Simulation summary

| Formula | Space group | Method | Result |
|---|---|---|---|
| Sc3RuAl3Si2 | P-62m | r2SCAN | main component V_zz of the EFG tensor at Sc -1.76 ×10²¹ V/m²; asymmetry parameter η of the Sc EFG tensor 0.87; absolute value of eQV_zz/h at the scandium nucleus 9.37 MHz; max. NQR freq. (Sc) 1.84 MHz; main component V_zz of the EFG tensor at Ru 1.65 ×10²¹ V/m²; asymmetry parameter η of the Ru EFG tensor 0.00 |
| GaAlS3 | #62 | r2SCAN | main component V_zz of the EFG tensor at Ga -0.83 ×10²¹ V/m²; asymmetry parameter η of the Ga EFG tensor 0.85; absolute value of eQV_zz/h at the gallium nucleus 3.44 MHz; max. NQR freq. (Ga) 1.92 MHz; main component V_zz of the EFG tensor at Al -0.62 ×10²¹ V/m²; asymmetry parameter η of the Al EFG tensor 0.55 |